- SrRh2O6 in P-31m, trigonal: r²SCAN me* 3.00 m₀
- C7H7N5 in P2_1/c, monoclinic: r²SCAN+rVV10 me* 2.90 m₀
- Np(IO3)4 in P4_2/n, tetragonal: r²SCAN+rVV10 me* 33.00 m₀
- C11H14BrNO3S in P-1, triclinic: r²SCAN+rVV10 me* 7.10 m₀
- KTlF2 in P21/m: r²SCAN me* 0.52 m₀
- GeO2 in C2/c, monoclinic: r²SCAN me* 0.38 m₀
- Ba2ZnSb2 in Cmc2_1, orthorhombic: r²SCAN+rVV10 me* 0.34 m₀
- NdDy3S6 in P2_1/m, monoclinic: r²SCAN me* 0.73 m₀
- Li2ZrCl6 in R-3, rhombohedral: r²SCAN+rVV10 me* 5.10 m₀
- CsK3Ag2P2 in Pm, monoclinic: r²SCAN+rVV10 me* 0.39 m₀
- C20H26FNO2 in P1: r²SCAN+rVV10 me* 11.00 m₀
- Tl2PbCeSe4 in P2/m: r²SCAN+rVV10 me* 16.00 m₀
- K2DySbTe4 in P2/m, monoclinic: r²SCAN+rVV10 me* 0.26 m₀
- Ag5(PO4)Te in P4/nmm, tetragonal: r²SCAN me* 0.31 m₀
- Ag3PdF6 in P2_1/c, monoclinic: r²SCAN me* 3.50 m₀
- La3Y13O24 in P1: r²SCAN me* 0.65 m₀
- Rb3Sc2CrS6 in C2/m: r²SCAN me* 3.40 m₀
- MnIn2IO8 in Cmmm, orthorhombic: r²SCAN me* 0.38 m₀
- CsTl3Br8 in P-3m1, trigonal: r²SCAN+rVV10 me* 0.41 m₀
- Cs2ZnSiSe4 in Fddd, orthorhombic: r²SCAN+rVV10 me* 0.85 m₀
- Ca2Sb2S5 in P2_1/c, monoclinic: r²SCAN+rVV10 me* 0.35 m₀
- CsRb2Pb2Br7 in C2/m, monoclinic: r²SCAN+rVV10 me* 0.33 m₀
- CsPbErCl6 in P312, trigonal: r²SCAN+rVV10 me* 2.70 m₀
- Ba4AsI5 in C2/m, monoclinic: r²SCAN+rVV10 me* 0.55 m₀